Computed values

DFT-PBEsol predicts that the (110) surface plane of Ti₂N₂O (space group Cmc2₁) (t_film = 5.1 Å) has a valence band maximum below the vacuum level of 4.89 eV.

rev-vdW-DF2 predicts that a sheet of MoSeTe (space group P63mc) (2 layers) (remark: doubtful) has a valence band maximum below the vacuum level of 4.45 eV.

PBEsol+SOC predicts that a (10-10) surface slab of BaCl₂ (slab thickness of about 14 Å) has a valence band maximum below the vacuum level of 6.83 eV.

DFT-PBE predicts that the (11-20) surface plane of CaGa₂As₂ (space group R-3m) (t_film = 4.0 Å) has a valence band maximum below the vacuum level of 4.07 eV.

DFT-r2SCAN predicts that the (110) surface of chalcopyrite CuGaTe2 (space group I-42d) (6.5 Å film) has a valence band maximum below the vacuum level of 5.12 eV.

DFT-PBEsol predicts that the (010) surface plane of InGa₃As₃Sb (space group Cm) (t_film = 10.4 Å) has a valence band maximum below the vacuum level of 4.84 eV.

PBE+D3(BJ) gives a two-dimensional structure of 1T-SnSe₂ (4-layer-thick film) a valence band maximum below the vacuum level of 5.86 eV.

r2SCAN+rVV10 gives a two-dimensional structure of HfSSe (space group P3m1) (1L) (remark: doubtful) a valence band maximum below the vacuum level of 6.01 eV.

PBE+D3(BJ) predicts that a two-dimensional structure of Ge₅SiP₆ (space group Cm) (2-layer-thick film) has a valence band maximum below the vacuum level of 4.98 eV.

WC gives the (010) surface plane of Ba₂LaNbO₆ (space group C2/m) (t_film = 12.1 Å) a valence band maximum below the vacuum level of 4.77 eV.

PBE+D3(BJ) gives the (11-20) surface plane of Ga₂AlAs₃ (space group P3m1) (t_film = 10.1 Å) a valence band maximum below the vacuum level of 5.04 eV.

HSE06@PBE predicts that the (101) surface plane of defect stannite ZnIn₂Se₄ (space group I-42m) (t_film = 5.1 Å) has a valence band maximum below the vacuum level of 6.80 eV.

HSE06@PBE gives the (10-10) surface of InGaS3 (space group R32) (5.5 Å film) a valence band maximum below the vacuum level of 7.12 eV.

DFT-PBEsol gives the (010) surface plane of alumotantite (AlTaO₄) (t_film = 16.9 Å) a valence band maximum below the vacuum level of 7.08 eV.

DFT-PBEsol predicts that the (010) surface plane of InAl₂P₃ (space group Imm2) (t_film = 11.9 Å) has a valence band maximum below the vacuum level of 5.54 eV.

DFT-PBE gives the (11-20) surface plane of SrGa₂H₂ (space group P-3m1) (t_film = 4.4 Å) a valence band maximum below the vacuum level of 3.47 eV.